Calculated properties

When a hydroxyl's O at an O vacancy holding two H (charge +2) in amorphous InGaZnO_x (In/Ga/Zn molar ratio 1/2/1) is calculated with LAK ΔSCF on r2SCAN geometries (remark: a learned potential made the glass; without the cell's charged background, about 0.2 eV higher per unit of positive charge; some sites include a lasting rearrangement of the glass), the mean O 1s core-level binding-energy shift over 8 sites (relative to the O mean in the defect-free film) is 1.60 eV, the O 1s BE shift vs. the defect-free film's O mean (lowest of 8 sites) is 0.98 eV and the O 1s core-level binding energy shift relative to the O average in the defect-free film (maximum over 8 sites) is 2.23 eV.

We ran r2SCAN on an O atom (bonded to 4 Ga; 2.56 Å from the defect) at interstitial H (charge +1; as a hydroxyl; nearest metals Ga at 2.3 Å, Ga at 2.5 Å, Ga at 2.5 Å, Ga at 2.7 Å and Ga at 3.2 Å) in amorphous In-Ga-O with In:Ga = 1:5 (remark: such values missed their lab check; a learned potential made the glass) and found that its ¹⁷O quadrupolar coupling constant C_Q is -3.17 MHz and its quadrupolar asymmetry is 0.75.

When ZnTe (space group F-43m) doped with Na to 1.1×10²¹ cm⁻³ (6.25% substitution of Zn) (periodic doping, neutral charge state, lattice vectors held at pristine r2SCAN+rVV10 values, SOC off) is calculated with LAK on r2SCAN geometries (remark: not checked against measurements), the root-mean-square matrix element for hole scattering by dopants, multiplied by the cell volume, at wavevector transfer 0.73 Å⁻¹ and 0.23 eV from the band edge is 64 eV Å³.

When the band of the O-H stretch of hydrogen-bonded OH bonded to Si (the higher in wavenumber of 2 such; one mode per cell) at the reacting site before the step O-Ru(C5H5)(CO)2* + H2O → O-Ru(OH)(CO)2* + CpH (earlier: RuCpEt(CO)2 binds at O-H and loses Et as C2H6) on OH-terminated α-cristobalite SiO$_{2}$(101) with 4.9 single Si-OH groups per nm² (cell area 1.6 nm²) is calculated with PBEsol, the average length of the stretching bonds is 0.990 Å.

When a C atom (bonded to 3 H and Ga, and to Al of the surface; C-Ga 2.00 Å, C-surface Al 2.13 Å) of intact adsorbed GaMe3 on AlN(0001), with three F for every four top Al atoms (coverage 1.00 per nm²) is calculated with r2SCAN ΔSCF on r2SCAN+rVV10 geometries (remark: not checked against measurements; the slab has an unscreened polarization field; at best metastable, as a reacted form is lower; a bond of the surface opens), the C 1s binding energy shift with respect to C bound to 3 H and one Ga in gaseous trimethylgallium is 0.66 eV, the ΔE$_{i}$ of the C 1s level w.r.t. C bonded to 3 H and Ga in gaseous GaMe3 is 2.08 eV and the relaxation part of the C 1s core-level binding-energy shift relative to C with 3 H and Ga neighbors in isolated gas-phase GaMe3 is -1.42 eV.

When the Si(NH$_{2}$)$_{3}$-OSiH$_{3}$ + H$_{2}$PO$_{4}$⁻ reaction in water (Si–O cleavage, silicon oxynitride cluster model) (associative attack at 1 molar etchant, with 3 more water molecules included explicitly) is calculated with PBE0-D3(BJ)/SMD//B3LYP-D4 (remark: this method missed its lab check), the Gibbs free energy of association of the separated reactants into the reactant complex at 25 °C is 3.7 kJ/mol, the relative Gibbs energy of TS1 (Si-O bond forming and H transfer, 25 °C, separated reactants taken as zero) is 33.0 kJ/mol, the relative Gibbs energy of intermediate 1 (adduct, 25 °C, separated reactants = 0) is -20.0 kJ/mol, the Gibbs energy ΔG of transition state 2 (transfer of hydrogen) relative to the infinitely separated reactants at 25 °C is -10.2 kJ/mol, the relative Gibbs energy of the adduct INT2 (25 °C, separated reactants as zero) is -34.3 kJ/mol and the relative Gibbs energy of intermediate 3 (adduct, 25 °C, separated reactants = 0) is -5.8 kJ/mol.

When the gas-phase protolysis Cu(acac)2 + H2O2 → Cu(acac)(OOH) + Hacac (Hacac: acetylacetone (enol), acac: acetylacetonate) is calculated with collision-limit rate theory on ωB97M-V//ωB97X-D3(BJ) (remark: this method missed its lab check on rates; no saddle was found, and the real rate may be far lower), the base-10 logarithm of an upper limit to the limiting high-pressure rate constant k$_{∞}$ in cm³ molecule⁻¹ s⁻¹ at 100 °C is -18.5, the base-10 logarithm of an upper limit to the limiting high-pressure rate constant k$_{∞}$ in cm³ molecule⁻¹ s⁻¹ at 200 °C is -16.2, the base-10 logarithm of an upper limit to the limiting high-pressure rate constant k$_{∞}$ in cm³ molecule⁻¹ s⁻¹ at 300 °C is -14.6 and the base-10 logarithm of an upper limit to the limiting high-pressure rate constant k$_{∞}$ in cm³ molecule⁻¹ s⁻¹ at 400 °C is -13.5.

When Ir-site Si at the coincidence interface of IrAl(110) on O-terminated α-quartz SiO$_{2}$(0001) (interfacial solute density of one atom per 1.27 nm², 10:6 surface cells in coincidence at 0°, SiO$_{2}$ side strained by 1.4% and -0.6%) is calculated with RPBE (remark: not checked against measurements; an idealized interface, with no sites tried inside the SiO2; the partner has distorted), the energy of the solute at its most stable segregation site minus that on a substitutional site in bulk IrAl is -5.31 eV.

We ran r2SCAN+rVV10//rev-vdW-DF2 on the reaction Ir(EtCp)(chd)* → Ir(cyclo[C(CHCH3)CHCHCHCH])(chd)* + H* on Ir(211) precovered with 7.7 NH per nm² (1.82 nm² cell, chd: 1,3-cyclohexadiene) (remark: the same calculation in rev-vdW-DF2 missed its lab check on clean surfaces' barriers; it binds differently on the clean surface; the clean surface's value is doubtful) and found that its TS energy shift, covered minus clean surface, gas-referenced is 3.77 eV.

When a near-interface Si-O bond in HfO$_{2}$/SiO$_{2}$ on Si(110) (1.0 Å into the amorphous SiO2 from interface 1, the upper (110) face of Si against SiO2, total charge 0, reaction: among the atoms of Si-O + H2O, a step that breaks O-H and forms O-H, O-Hf and Si-O) is calculated with HSE06 (remark: one path at one site in one model; a more direct path may be much lower; an end point may not be fully relaxed; may include a change elsewhere in the stack; not checked against measurements), the activation barrier in the forward direction is 0.69 eV and the backward barrier is 0.36 eV.

When the electron-induced dipolar dissociation of gaseous HfCl$_{3}$(NSi$_{2}$H$_{6}$) into Cl⁻ and rearranged HfCl$_{2}$(NSi$_{2}$H$_{6}$)⁺ is calculated with CCSD(T)//ωB97X-D3(BJ) (remark: not checked against measurements), the thermochemical threshold at 0 K is 8.04 eV.

We ran ωB97M-V/SMD//B3LYP-D4 on the aqueous cleavage of the W-O bond of WO2(OH)-OWO2OH (a cluster model of WO3) by H3PO4 (3 further explicit waters, etchant at 1 mol/L, a path on which the metal first binds the new group) (remark: this method missed its lab check; the change with temperature is unreliable; the metal has fewer neighbors than in many solids, so may react far more easily than its film; the metal may hold too few waters; ωB97M-V's barriers on metals are below measured ones; forms with a further bridge, which can be much lower, were left out) and found that its largest free energy barrier at 80 °C measured from the reactants or any preceding minimum is 51.3 kJ/mol, its log10 of the pseudo-first-order Eyring rate constant per bond in s⁻¹ at 80 °C and 1 mol/L etchant is 5.3, its largest free energy barrier at 160 °C measured from the reactants or any preceding minimum is 53.3 kJ/mol and its log10 of the pseudo-first-order Eyring rate constant per bond in s⁻¹ at 160 °C and 1 mol/L etchant is 6.5.

When the band of the antisymmetric deformation of CH3 bonded to Si (6 modes per cell) at the reacting site before the step O-SiMe3* + TiCl4 → O-TiCl3* + SiMe3Cl (earlier: SiMe3(NMe2) binds at O-H and loses NMe2 as HNMe2) on (0001)-oriented α-Al$_{2}$O$_{3}$ with a hydroxylated surface (15.3 bridging OH sites/nm²) (cell area 1.4 nm²) is calculated with PBEsol (remark: not checked against measurements; rough, from few k-points), the in-plane IR intensity per cell (x + y) is 3.9 km/mol.

We ran B3LYP-D4/C-PCM on the third transition state in the aqueous cleavage of the Ge-Se bond of GeH2(OH)-SeGeH3 (a cluster model of GeSe) by acid hydrolysis with H3O⁺ (3 further explicit waters, etchant at 1 mol/L, associative path; at this point: Ge-Se breaks and H transfer) and found that its Ge(central)–Se(leaving) bond length is 3.256 Å and its imaginary-mode frequency ν$_{i}$ (magnitude) is 438 1/cm.

We ran PBEsol on the band of the symmetric N-H stretch of NH2 bonded to Si (2 modes per cell) at the reacting site after the step N-H* + HfCl4 → N-HfCl3* + HCl on β-Si3N4(10-10) with 4.5 NH2 and 4.5 NH per nm² (1.3 nm² cell) (remark: not checked against measurements; the product may have lower forms) and found that its IR intensity per cell with the field normal to the surface is 5.8 km/mol.

When *SiFN(CH$_{3}$)$_{2}$ decomposition to *N(CH$_{3}$)$_{2}$ + *SiF over the Si-terminated (021) facet of ZrSi$_{2}$ (lattice constants c < a < b) is calculated with optB88-vdW//rev-vdW-DF2 (remark: not checked against measurements), the reaction energy relative to isolated adsorbed species, without coadsorbate interactions is -0.64 eV.

We ran RPBE on r2SCAN geometries on bismuth diffusing by the vacancy mechanism in Al$_{3}$Ru$_{2}$ (I4/mmm, #139) (Bi substituting for Ru together with an Ru vacancy as the initial state, whose lowest-energy solute-vacancy complex places Bi on an Al site) (remark: not checked against measurements; an upper bound; activation energies built on it missed their lab check) and found that its in-plane migration barrier, (001) plane is 3.25 eV, its upper limit on the migration energy for diffusion in all three dimensions is 6.79 eV and its highest saddle-point energy for solute jumps, relative to the most stable solute–vacancy pair is 1.88 eV.

We ran RPBE//rev-vdW-DF2 on SiH3CH3 adsorbed on Si-terminated CoSi2(111) precovered with 2.7 Me-amd per nm² (1.49 nm² cell, Me-amd: N,N'-dimethylacetamidinate) (remark: the same calculation in rev-vdW-DF2 missed its lab check on clean surfaces; the layer rearranges into a lower form than its reference; the layer has a lower arrangement that the search missed) and found that its adsorption energy E$_{ads}$ (negative = bound) is 0.22 eV.

When arsenic on a lattice site neighboring the carbon self-interstitial in diamond (C) (charge +2, C1 but nearly Cs symmetry, further mode above the host's phonon bands: the 2nd highest of 2, largest on a C with 3 C and 1 As as neighbours) is calculated with r2SCAN, the harmonic frequency is 1380 1/cm.

When Sn impurity at the bcc W Σ5 (310)[001] symmetric tilt GB (on W sites, solute coverage 1.26 atoms/nm²) is calculated with r2SCAN + Landauer transport (remark: this method missed its lab check on pure metals' clean boundaries; may not be converged), the solute-induced increase in specific grain boundary resistance is 0.22 fΩ m², the RA product is 1.35 fΩ m², the mean probability of electron backscattering at the interface is 54.0 % and the specific Landauer conductance (per unit area) is 0.4000 ×10¹⁵ S/m².

When boron on a lattice site neighboring fluorine at an interstitial site in Ge (at the measured lattice, charge 0, Cs symmetry, local vibrational mode: the 3rd highest of 4) is calculated with PBEsol, the harmonic vibrational frequency (64-site supercell, single k-point) is 545 1/cm.

We ran PBE0-D3(BJ)/SMD//B3LYP-D4 with no outer waters on the aqueous conversion of [Ti(NH2OH)(H2O)5]³⁺ (octahedral, doublet, ligand bound by 1 O on N, protonated at amine N) to [Ti(NH2OH)(H2O)6]³⁺ (capped trigonal prismatic, doublet, ligand bound by 1 O on N, protonated at amine N) (balanced by liquid water; ligand, in any protonation state: hydroxylamine) (remark: not checked against measurements) and found that its change in standard Gibbs free energy at 25 °C is 26.7 kJ/mol.

When the 6-cation-layer CeO$_{2}$(111) slab (fluorite, Fm-3m) in vacuum (Gd-doped on Ce sites in a 1×2 cell, 2 Gd and 1 O vacancy per 102 Å² cell, bare, dopants in the outermost cation layer) is calculated with r2SCAN+rVV10 (remark: not checked against measurements), the mean bond-vector displacement upon doping in cation plane 1 from the face nearest the dopants is 0.26 Å, the mean bond-vector displacement upon doping in cation plane 2 from the face nearest the dopants is 0.06 Å, the mean bond-vector displacement upon doping in cation plane 3 from the face nearest the dopants is 0.02 Å, the mean bond-vector displacement upon doping in cation plane 4 from the face nearest the dopants is 0.01 Å, the mean bond-vector displacement upon doping in cation plane 5 from the face nearest the dopants is 0.00 Å and the mean bond-vector displacement upon doping in cation plane 6 from the face nearest the dopants is 0.00 Å.

We ran r2SCAN on interstitial H near the interface of amorphous HfO2 on amorphous Al2O3 (1.1 Å into the amorphous Al2O3 from interface 1, bonded to 1 O at charge +1, bonded to 1 Al + 1 Hf at charge -1) (remark: one site in one model; one charge is only metastable; its depth differs with its charge; the same calculation in HSE06 missed its lab check) and found that its defect level (+1/0) above E$_{V}$ of a-HfO$_{2}$ is 4.57 eV.